compound  case  theory  remark  result
a-HfO₂-coated WS₂ monolayer  O atom (bonded to 1 H at 0.96 Å and 3 Hf at 2.22 to 2.33 Å; bonded to the added H; 6.0 Å into the amorphous HfO2 from the interface) at interstitial H (charge +1; 5.8 Å into the amorphous HfO2 from the interface) in a stack  HSE06 ΔSCF on HSE06+D3(BJ) geometries  atoms' shifts narrowly missed their lab check; one small model of the interface  O 1s binding energy shift with respect to the same atom without the defect 2.43 eV
gaseous Ti(NMe2)(OH)2  name: (dimethylamido)dihydroxotitanium  G0W0@ωB97X-D3(BJ)//ωB97X-D3(BJ)  not checked against measurements  EB of occupied level 1 (numbered from the HOMO, degenerate levels grouped) 7.0 eV; EB of occupied level 2 (numbered from the HOMO, degenerate levels grouped) 8.5 eV; EB of occupied level 3 (numbered from the HOMO, degenerate levels grouped) 10.9 eV; EB of occupied level 4 (numbered from the HOMO, degenerate levels grouped) 11.6 eV; EB of occupied level 5 (numbered from the HOMO, degenerate levels grouped) 11.9 eV; EB of occupied level 6 (numbered from the HOMO, degenerate levels grouped) 12.9 eV
wurtzite ZnO(101̄0) fluorinated to 11.9 F/nm²  C atom (bonded to H and 2 C) of intact adsorbed acetylacetone (enol), coverage 0.75 per nm²  r2SCAN+rVV10  the surface is metastable, as it has a lower form; at best metastable, as a reacted form is lower; a bond of the surface opens  interatomic distance between bonded C and H atoms 1.08 Å; minimum C–C bond length 1.38 Å; d_max(C–C) 1.40 Å; z coordinate relative to the highest non-hydrogen atom of the slab without adsorbate 2.2 Å
hydroxylated (001) surface of anatase TiO₂ with 4.7 terminal OH groups per nm²  C atom (bonded to H, N and C; one of 2 alike) of intact adsorbed pyridine, coverage 0.78 per nm²  PBEsol ΔSCF on r2SCAN+rVV10 geometries  the real surface's full reconstruction is left out  binding energy Eb of the carbon 1s level with respect to the vacuum level of the surface without adsorbates (calibrated to one measured line) 291.21 eV
EtSH adsorbed on fluorinated MgO(111), with 13.1 bridging F per nm²  coverage 1.09 per nm², intact  r2SCAN+rVV10  not checked against measurements  adsorbate binding energy Eb (more negative = stronger binding) -0.26 eV
the reaction SiCl4* → SiCl3* + Cl* on Si-terminated tetragonal WSi2(112) precovered with 6.4 Br per nm²  1.24 nm² cell  rev-vdW-DF2  this method missed its lab check on clean surfaces' barriers; the layer has a lower arrangement that the search missed; the surface itself rearranges; counts from the reactant's rearranged layer; the top may be too high, as its layer is in a higher form than the reactant's  TS energy vs. gas-phase reactant 1.53 eV
clean monoclinic HfO₂(001) surface  surface O atom (bonded to 2 Hf, and to Cl of the adsorbate; 0.1 Å above the adsorbate-free surface's top heavy atom) beside reacted Cl2 (split into Cl (on Hf) and Cl (on O)), coverage 0.95 per nm²  r2SCAN+rVV10  the surface is metastable, as it has a lower form; other products may be lower  shortest O–Hf bond 2.18 Å; max. O-Hf bond distance 2.34 Å; r(O_surf–Cl_ads) 1.70 Å
the first intermediate in the aqueous oxidation of the Si-Si bond of Si(OH)F-Si on an edge of a ten-atom cage cut from silicon and capped with H, as on a (100) face (a cluster model of silicon) by peracetic acid with HF  3 further explicit waters, etchant at 1 mol/L, its parts already together, multistep oxidation; at this point: adduct  ωB97M-V/SMD//B3LYP-D4  -  Si-Si WBO (bond to leaving group) 0.86; IAO-derived charge of the silicon center 1.17 e; IAO-derived partial atomic charge on the Si being displaced -0.03 e